BaCdIn2Cl6 (R-3) by r2SCAN+rVV10 shifted to the HSE06 gap → refractive index at 589 nm (across c) 1.97, refractive index at 589 nm (along c) 1.98
Lu4Zr3O12 (P1) by r²SCAN → elastic constant (C44) 88.5 GPa, elastic constant (C55) 98.8 GPa, elastic constant (C66) 92.8 GPa, elastic constant (C14) -11.9 GPa, elastic constant (C15) 5.1 GPa, elastic constant (C16) -3.9 GPa